DFT results

Calculations on an O atom (neighbours Ga at 1.85 Å (which has 4 O), In at 2.10 Å (6 O), In at 2.18 Å (3 O); 3.72 Å from the defect) at an O vacancy holding one H (charge 0; as H on metal; the missing O was bonded to 1 In, 1 Ga and 1 Zn; nearest metals In at 2.1 Å, Zn at 2.1 Å, Ga at 3.0 Å, Ga at 3.5 Å and Zn at 3.7 Å) in low-density non-crystalline InGaZnO$_{4}$ (mass density 4.75 g/cm³) with DFT (r2SCAN) (remark: not checked against measurements; a learned potential made the glass; this form is never the stable one in HSE06) yield an oxygen-17 isotropic hyperfine coupling (HFC) of -72.4 MHz, a smallest-magnitude ¹⁷O A-tensor principal component of -61.6 MHz, a principal ¹⁷O hyperfine coupling constant of intermediate magnitude of -62.1 MHz and a principal ¹⁷O hyperfine coupling constant of largest magnitude of -93.3 MHz.